[a mean-field microkinetic model on r²SCAN+rVV10//rev-vdW-DF2 (worse than guessing on published processes)] thermal ALD of Pt on Pt(111) from Pt(acac)2, then NH3, then H2, doses: 10 Pa for 2 s then 100 Pa for 10 s then 100 Pa for 10 s, with 5 s purges, acac: acetylacetonate (remark: this model missed its lab check; the model has no sink for the precursor's carbon, so any that stays limits growth; self-limited growth): net Pt gain per ALD cycle at a substrate temperature of 200 °C = 0.37 atoms/nm², net Pt gain per ALD cycle at a substrate temperature of 300 °C = 1.8 atoms/nm², net Pt gain per ALD cycle at a substrate temperature of 400 °C = 1.5 atoms/nm²